DFT results

Compound & Symmetry & System & Method & Result & experimental value \\
\hline
RhSm & Pm-3m & - & TASK & net spin moment 2.75 Bohr magnetons per atom & - \\
BaTiO3 & P21/m & (001) surface, 18.9 Å film & vdW-DF & electron affinity (EA) 1.13 eV & BaTiO3 (phase not stated): electron affinity 3.82 eV (conduction band minimum relative to vacuum) \\